Ni₆YGe₆ (#191) / r²SCAN / ΔHf: -0.35 eV per atom
CdTlRbSe₂ (#12) / PET-OMat-S+D3(BJ) (machine-learned potential) / ΔHf: -0.71 eV per atom